With DFT (r2SCAN), we obtain for Fe2CoAl4 [I4/mmm, tetragonal] a lattice constant a of 5.623 Å and a lattice constant c of 5.671 Å. With hybrid DFT (HSE06), we obtain for the (110) surface of Cs2Ni3S4 [Fmmm] (5.0 Å film) a magnetic moment of 0.22 μB per atom. Calculations on Pd5ZnSe [P4/mmm] with HISS yield a density of states within about 0.4 eV of the Fermi level of 0.206 states/eV per atom. Calculations on a Ni dopant on an Ir site in ZrIrP [P31m, trigonal] (1 out of 9) with hybrid DFT (HSE06) yield a density of states within about 0.4 eV of the Fermi level of 0.300 states/eV per atom. Calculations on Zr6CN2 [P-31m, trigonal] with DFT (LDA) (remark: doubtful: it includes the strain energy of another functional's geometry) yield a formation energy of -1.22 eV per atom. With DFT (r2SCAN), we obtain for Zr4NbN5 [R-3m, rhombohedral] a density of states within about 0.4 eV of the Fermi level of 0.333 states/eV per atom. With hybrid DFT (HSE06), we obtain for NaSe [P6_3/mmc, hexagonal] a computed widest gap near the Fermi level of 1.442 eV and a computed gap between filled and empty levels of 1.442 eV. With r²SCAN+D3(BJ)-ATM, we obtain for a (001)-oriented surface of Ca2Pd6Ga [C2/m, monoclinic] (11.7 Å slab) a surface energy of 1.21 J/m². Calculations on a (100)-oriented surface of Ti2TaNb8 [C2/m, monoclinic] (11.6 Å slab) with r²SCAN+D3(BJ)-ATM yield a density of states within about 0.2 eV of the Fermi level of 1.353 states/eV per atom. Calculations on a Mo dopant on a Si site in A15 Nb3Si [Pm-3n, cubic] (1 out of 8) with DFT-PBEsol yield a density of states within about 0.4 eV of the Fermi level of 0.912 states/eV per atom. Calculations on a sheet of HBiSe2O6 [Cc] (3 layers) with HSEsol+SOC yield a computed smallest direct gap of 3.849 eV and a hole mass (harmonic mean over directions) of 2.051 m_e. With PET-MAD-S 1.6 (machine-learned potential), we obtain for Ti2Ta4Nb [P-1, triclinic] a shear modulus (Hill average) of 28.83 GPa, a Young's modulus (Hill average) of 80.44 GPa, a Poisson's ratio (Hill average) of 0.395, a longitudinal speed of sound in a polycrystal of 3.704 km/s, a transverse speed of sound in a polycrystal of 1.543 km/s and an elastic Debye temperature of 198.8 K.